DFT results

DFT-LDA predicts that triclinic SnPt4Ge3Se4 (P1) (remark: doubtful: it includes the strain energy of another functional's geometry) has an energy of mixing ΔE_mix (reference states: PtSnSe and PtGeSe, both in space group Pca21) of 16.04 meV atom⁻¹.